Computed values

When NaCP [No. 9] is calculated with r²SCAN, the mean bond length between the Na site and its 3 nearest neighbours is 2.663 Å.